DFT results

the reaction WH2Cp2* → WH2(cyclo[CCHCHCHCH])(Cp)* + H* on W(110) was studied in RPBE//rev-vdW-DF2 (remark: an adsorbate's ring lies on the surface, and has nearly left its metal; it probably has a faster way to split), where its activation barrier from the adsorbed reactant equals 0.80 eV.
SiH<sub>4</sub>* → SiH<sub>3</sub>* + H* on acac-precovered Mo(110) (1.7 acac/nm²) (1.75 nm² cell, acac: acetylacetonate) was studied in r2SCAN+rVV10//rev-vdW-DF2 (remark: the same calculation in rev-vdW-DF2 missed its lab check on clean surfaces' barriers; the layer rearranges into a higher form than its reference, and a lower one may exist; an adsorbed state may be short-lived; it may split as it lands; the search may have missed a lower arrangement of the layer; no saddle, as the path falls straight to the products), where its energy of the proposed path's top above the adsorbed reactant equals 0.08 eV.
one He atom on free-standing 1H-MoS<sub>2</sub> monolayer containing one O_S substitution in the upper S sublayer was studied in transition-state theory on rev-vdW-DF2 on r2SCAN+rVV10 geometries (remark: not checked against measurements; rough, by a factor of ten or more; no tunnelling), where its log10 of the rate of crossing the barrier through the sheet in s⁻¹ (per opening, from the gas at 1 bar, 25 °C) equals -87.7 and its log10 of the rate of crossing the barrier through the sheet in s⁻¹ (per opening, from the gas at 1 bar, 400 °C) equals -35.1.
Within RPBE on r2SCAN geometries, Ag<sub>Nb</sub> in NbN in P-6m2 (rich limits from the elemental reference phases or the onset of spontaneous vacancy formation, neglecting secondary compound phases) (remark: not checked against measurements) is found to have a solution energy (Nb-rich, Ag from bulk Ag) of 4.77 eV and a solution energy (N-rich, Ag from bulk Ag) of 2.86 eV.
Within HISS, interstitial H near the interface of SiO2 on the polar faces of Al0.25Ga0.75N (3.4 Å into the Al0.25Ga0.75N from interface 1, the metal face, (0001), of Al0.25Ga0.75N against SiO2, bonded to 1 N at charge +1, bonded to 2 Al + 1 Ga at charge -1) (remark: one site in one model; a metastable level in HSE06; the H stays a proton, with its electrons on the stack's own atoms; its depth differs with its charge; the same calculation in HSE06 missed its lab check) is found to have a transition level above valence band of Al0.25Ga0.75N (+1/0) of 3.85 eV and a transition level above valence band of Al0.25Ga0.75N (0/-1) of 2.64 eV.
Within harmonic transition-state theory on RPBE//rev-vdW-DF2, Al(CH<sub>3</sub>)F* → Al(CH<sub>3</sub>)* + F* on a RhAl(110) slab (Al/Rh-terminated) with a preadsorbed Al(CH<sub>3</sub>) coverage of 6.9 nm⁻² (surface cell area 1.01 nm²) (remark: the surface itself rearranges; the layer rearranges into a higher form than its reference, and a lower one may exist; the saddle has no imaginary mode on a rigid slab) is found to have a log10 of the backward rate constant in s⁻¹ (300 °C, per site at unit coverages) of 1.9.
Within HISS, a single oxygen vacancy co-decorated with H and F near the amorphous SiO<sub>2</sub>/amorphous InGaZnO<sub>4</sub> heterointerface (1.2 Å into the a-InGaZnO<sub>4</sub> from interface 2) (remark: one site in one model; includes a wider rearrangement of the stack; a lower structure may be missing; not checked against measurements) is found to have a passivation reaction energy (negative if exothermic) exchanging atoms with H2 molecules and F2 molecules (Fermi level at mid-gap of amorphous InGaZnO4) of -5.55 eV and a passivation reaction energy (negative if exothermic) from HF (Fermi level at mid-gap of amorphous InGaZnO4) of -2.51 eV.
The band of the Hf-O stretch of O bonded to two Hf and Ru (mixed with the skeletal bend at Hf bonded to six O; one mode per cell) at the reacting site after the step O-H* + Ru(EtCp)(dmpd) → O-Ru(EtCp)* + Hdmpd (dmpd = 2,4-dimethylpentadienyl) on hydroxylated m-HfO<sub>2</sub>(-111) with 2.3 terminal and 2.3 bridging OH groups per nm² (cell area 1.3 nm²) was studied in r2SCAN+rVV10 (remark: such values missed their lab check in r2SCAN+rVV10; the product may have lower forms; less sure, as it couples to atoms that were held), where its harmonic wavenumber equals 655 cm-1.
HI* → H* + I*, IrAl(110), Al/Ir-terminated, 4.9 I·nm⁻² pre-adsorbed (surface cell area 1.02 nm²) was studied in optB88-vdW//rev-vdW-DF2 (remark: the same calculation in rev-vdW-DF2 missed its lab check on clean surfaces' barriers), where its activation barrier from the adsorbed reactant equals 0.16 eV and its reverse activation barrier from the separately adsorbed products equals 1.20 eV.
SiH<sub>3</sub>Br + AlH<sub>3</sub> → SiH<sub>4</sub> + AlH<sub>2</sub>Br (gas-phase ligand exchange) was studied in PBE0-D3(BJ)//ωB97X-D3(BJ) (remark: not checked against measurements), where its activation enthalpy at 298 K (from separated reactants, singlet path) equals -12.3 kJ/mol.
the reaction of SiH(CH<sub>3</sub>)<sub>3</sub> with PH<sub>3</sub> to form CH<sub>3</sub>Si(CH<sub>3</sub>)<sub>2</sub>PH<sub>2</sub> and H<sub>2</sub> in the gas phase was studied in ωB97X-D3(BJ), where its activation entropy at 298 K and 1 bar (from separated reactants, singlet path) equals -139.8 J/(mol K) and its zero-point contribution to the activation enthalpy (from separated reactants, singlet path) equals -3.0 kJ/mol.
SiO<sub>2</sub> in P4<sub>1</sub>2<sub>1</sub>2 (α-cristobalite, uniaxial tension along [100], other stresses relaxed) was studied in r2SCAN, where its volume change (at 8.8% tensile strain) equals 9.5 %, its volume change (at 9.1% tensile strain) equals 9.6 %, its volume change (at 9.4% tensile strain) equals 9.7 %, its volume change (at 10% tensile strain) equals 10.0 %, its volume change (at 12.5% tensile strain) equals 10.6 % and its volume change (at 15% tensile strain) equals 11.1 %.